Calculated properties

Task: estimate the HSE06 result for a Si atom (bonded to 1 O at 1.66 Å and 3 Si at 2.41 to 2.47 Å; 1.4 Å from the defect's centre; 0.6 Å into the Si from the interface) at an O vacancy (charge 0; 0.1 Å into the Si from the interface) in a stack of Si2N2O on (001)-oriented Si (remark: one small model of the interface).
Answer: intrinsic-atomic-orbital (IAO) charge of Si (ground state) 0.51 e

Q: What does HSE06 give for a Si atom (bonded to 1 O at 1.60 Å, 1 H at 1.71 Å, 1 Si at 2.30 Å and 1 Ge at 2.34 Å; bonded to the added H; 2.6 Å into the Si0.5Ge0.5 from the interface) at interstitial H (charge +1; 1.8 Å into the Si0.5Ge0.5 from the interface) in a stack of SiO2 on (001)-oriented Si0.5Ge0.5 strained to match the silicon lattice (remark: one small model of the interface; the alloy is an ordered stand-in; includes a wider rearrangement of the stack)?
A: The intrinsic-atomic-orbital (IAO) charge of Si (ground state) is 0.80 e.